## Ta2AlC (P63/mmc), Au on Al's site
PBEsol on r2SCAN geometries results
remark: not checked against measurements
solution energy of Au relative to bulk Au and bulk Al: 0.32 eV